DFT results

crystal; symmetry; system; functional; remark; surface energy [J/m2]
BaMo₃Se₃ (101̄0); P6₃/m; thickness t = 7.7 Å; PET-OMAD-S (machine-learned potential); -; 0.32
KTlCu₂Cl₄ (010); I222; thickness t = 18.4 Å; GGA-PBEsol; -; 0.15
FeCo₄Ga₅ (101); P4/mmm; thickness t = 11.1 Å; PET-OMat-S (machine-learned potential); -; 1.99
Sc₄OsCl₄ (001); C2/c; thickness t = 12.1 Å; MACE-MPA-0 (machine-learned potential); -; 0.76
MgCd3S2Te2; Cm; (010) surface, 6.5 Å film; r²SCAN; -; 0.39
HfPdAs (101̄0); P6̄2m; thickness t = 5.7 Å; SevenNet-0 (machine-learned potential); -; 1.15
MgPb4Se5; C2/m; (100) surface, 12.2 Å film; optPBE-vdW; doubtful: it includes the strain energy of another functional's geometry; 0.48
Zr₂PtGa₂ (100); P4/mbm; thickness t = 13.0 Å; HSE; doubtful: it includes the strain energy of another functional's geometry; 2.07